DFT results

Q: What does r²SCAN+rVV10 give for the cubic ScAs (100)/tetragonal Ta2Ni (101) interface?
A: The work of separation is 2.65 J m⁻², the shortest film–substrate distance is 2.50 Å and the contact potential across the interface is -0.10 eV.

Task: estimate the r²SCAN+rVV10 result for the tetragonal AgGaTe2 (101)/tetragonal BaTe2 (100) interface.
Answer: work of separation 0.51 J m⁻², shortest film–substrate distance 2.74 Å and interface dipole 0.42 eV